Task: estimate the r2SCAN result for TaNb2SiGe (Pmc21).
Answer: mean density of states in a window of roughly ±0.4 eV centred on E_F 0.505 states/eV per atom

Task: estimate the LDA result for Ti4InAs3 (P63/mmc) ((11-20)-plane biaxial strain: +3%).
Answer: mean density of states in a window of roughly ±0.4 eV centred on E_F 0.699 states/eV per atom

Q: What does r2SCAN+rVV10 give for C4H2N2Te4 (P21/c) (under 4.5 GPa pressure)?
A: The mean density of states in a window of roughly ±0.4 eV centred on E_F is 0.205 states/eV per atom.

Task: estimate the HSE06 result for NiAuZn10 (Imm2).
Answer: mean density of states in a window of roughly ±0.4 eV centred on E_F 0.201 states/eV per atom

Q: What does PBEsol give for TaNb2Co2Al7 (Cm) (+1.5% uniaxial strain along [010])?
A: The mean density of states in a window of roughly ±0.4 eV centred on E_F is 0.668 states/eV per atom, the E_strain is 2.776 meV atom⁻¹ and the uniaxial stress (tension positive) is 4.091 GPa.

Task: estimate the PBEsol result for Fe2Mo (P63/mmc) (-0.75% biaxial strain in the (11-20) plane).
Answer: mean density of states in a window of roughly ±0.4 eV centred on E_F 1.239 states/eV per atom, degree of spin polarisation around E_F 9.17 %, largest atomic spin magnetic moment 1.006 μB, E_strain 2.292 meV atom⁻¹ and mean in-plane normal stress in the tension-positive convention -3.910 GPa

Task: estimate the PBEsol result for ordered RhCoHgAl0.75Ga0.25 (P-43m) (under 6 GPa pressure) (remark: doubtful: the average over energy may be far from the value at the Fermi level itself, and can even change the other way).
Answer: mean density of states in a window of roughly ±0.4 eV centred on E_F 0.837 states/eV per atom

Task: estimate the r2SCAN+rVV10 result for LaCe2Fe3Ge9 (Fmm2).
Answer: mean density of states in a window of roughly ±0.4 eV centred on E_F 1.107 states/eV per atom

Task: estimate the rMS-RPBEl result for Au3GaSbBi (P21/m) (fixed Au3InSbBi cell).
Answer: mean density of states in a window of roughly ±0.4 eV centred on E_F 0.383 states/eV per atom

Q: What does WC give for HfTi2Zn2Al2 (C2/m) (+2.25% equibiaxial strain in (001), other strain components zero)?
A: The mean density of states in a window of roughly ±0.4 eV centred on E_F is 0.787 states/eV per atom.

Task: estimate the vdW-DF-cx result for MnF3 (Pm-3m) (spins alternating (110) planes).
Answer: mean density of states in a window of roughly ±0.4 eV centred on E_F 0.365 states/eV per atom and largest atomic spin magnetic moment 3.462 μB
Experiment gives MnF3 (monoclinic, C2/c) an ordered moment of 4 μB (for Mn, 4.2 K).

Task: estimate the OFR2 result for Cr6AgSe8 (R-3).
Answer: mean density of states in a window of roughly ±0.4 eV centred on E_F 0.603 states/eV per atom

Q: What does LDA give for CsTl2OCl (P4/mbm)?
A: The mean density of states in a window of roughly ±0.4 eV centred on E_F is 0.124 states/eV per atom and the Γ-point frequency of the computational cell's topmost phonon branch is 242.2 cm-1.

Q: What does PBEsol give for NpZn3 (Pm-3m) (remark: not the ground state)?
A: The mean density of states in a window of roughly ±0.4 eV centred on E_F is 2.326 states/eV per atom, the shear modulus (VRH average) is 21.40 GPa, the E_VRH is 58.62 GPa, the Γ-point frequency of the computational cell's topmost phonon branch is 158.8 cm-1, the largest atomic spin magnetic moment is 3.631 μB and the Poisson's ratio (Voigt–Reuss–Hill average) is 0.370.

Q: What does PBEsol give for NbMoW4CN5 (Pm)?
A: The mean density of states in a window of roughly ±0.4 eV centred on E_F is 0.425 states/eV per atom.

Task: estimate the BEEF-vdW result for La3Pd4Cu4 (Immm) (uniaxially strained by +1.5% along [100]).
Answer: mean density of states in a window of roughly ±0.4 eV centred on E_F 0.462 states/eV per atom

Q: What does r2SCAN give for Cu2Cr3SbS8 (R-3m)?
A: The mean density of states in a window of roughly ±0.4 eV centred on E_F is 0.261 states/eV per atom, the degree of spin polarisation around E_F is 27.90 %, the shear modulus (VRH average) is 45.56 GPa, the E_VRH is 117.4 GPa, the second-order elastic constant C11 is 149.5 GPa and the second-order elastic constant C12 is 60.00 GPa.

Q: What does r2SCAN give for vanadium dioxide (Cmcm) ((001)-plane biaxial strain: +1.5%) (remark: doubtful: the cells may be in different spin or electronic states, so their differences needn't come from the stated change)?
A: The mean density of states in a window of roughly ±0.4 eV centred on E_F is 0.239 states/eV per atom, the E_strain is -0.097 meV atom⁻¹ and the mean in-plane normal stress in the tension-positive convention is 2.979 GPa.

Q: What does vdW-DF2 give for AuSn (Immm)?
A: The mean density of states in a window of roughly ±0.4 eV centred on E_F is 0.467 states/eV per atom.

Q: What does LDA give for Mo4MnGaSe8 (F-43m) (-3% biaxial strain in the (111) plane)?
A: The mean density of states in a window of roughly ±0.4 eV centred on E_F is 0.496 states/eV per atom, the degree of spin polarisation around E_F is -54.62 % and the largest atomic spin magnetic moment is 2.475 μB.

Task: estimate the OFR2 result for Co3AgPd2Sb6 (R-3).
Answer: mean density of states in a window of roughly ±0.4 eV centred on E_F 0.632 states/eV per atom

Q: What does SOGGA give for Ba2CoB2O6 (R-3m)?
A: The mean density of states in a window of roughly ±0.4 eV centred on E_F is 0.335 states/eV per atom, the degree of spin polarisation around E_F is -99.86 % and the largest atomic spin magnetic moment is 2.574 μB.

Task: estimate the r2SCAN result for La4BiAs2Te (P-1).
Answer: mean density of states in a window of roughly ±0.4 eV centred on E_F 0.315 states/eV per atom and ΔE relative to the P2/m configuration 33.41 meV atom⁻¹

Task: estimate the r2SCAN+D3(BJ) result for ScICl (P1) ((001)-plane biaxial strain: +0.75%) (remark: doubtful: the average over energy may be far from the value at the Fermi level itself, and can even change the other way).
Answer: mean density of states in a window of roughly ±0.4 eV centred on E_F 0.579 states/eV per atom